According to LAK, the In_Cr defect in WMo₂CrN₄ (P3̄m1) (site fraction 1/4) (remark: doubtful: it includes the strain energy of another functional's geometry) has a substitution energy E_sub of 2.7 eV.